First-principles data

| Crystal | Space group | System | Theory | Surface energy [J/m²] |
|---|---|---|---|---|
| TiV2Au2C2 | R-3m | (0001) surface | DFT-r2SCAN | 0.94 |